FeMnPt4Ti2 (Cmmm) / BEEF-vdW / density of states within about 0.4 eV of the Fermi level: 0.745 states/eV per atom / spin polarisation near the Fermi level: -43.85 % / largest spin moment on one atom: 3.400 μB / energy of mixing from TiFePt2 and TiMnPt2 in the I4/mmm structure: 2.663 meV/atom
GeHfMn (P-62m) / optB88-vdW / density of states within about 0.4 eV of the Fermi level: 0.729 states/eV per atom / spin polarisation near the Fermi level: -11.44 % / largest spin moment on one atom: 2.705 μB